Simulation summary

When TiNiGe [F-43m] (with the lattice vectors of TiPtGe) is calculated with LDA, the magnetic moment is 0.0 μB per atom. When TiNi2Ga [Fm-3m] (with the lattice vectors of TiNi2Sn) is calculated with revTPSS, the magnetic moment is 0.0 μB per atom. We ran GGA-PBE on NaTiSe2 [R-3m] and found that its magnetic moment is 0.2 μB per atom. We ran GGA-PBEsol on Ti2CuGa [I4/mmm] (with the lattice vectors of Ti2CuAl) and found that its magnetic moment is 0.0 μB per atom. When Cs2NaVCl6 [Fm-3m] is calculated with LDA, the magnetic moment is 0.2 μB per atom. When Ag3Rh [P-6m2] (on the lattice of Ru3Rh) is calculated with GGA-PBE (remark: doubtful), the magnetic moment is 0.1 μB per atom. We ran HSEsol on nickel(II) sulfide (NiS) [P63/mmc] (with the lattice vectors of NiSe) and found that its magnetic moment is 1.0 μB per atom. When RuRhAgCu [F-43m] (with the lattice vectors of RuRhAgAl) is calculated with GGA-PBEsol, the magnetic moment is 0.3 μB per atom.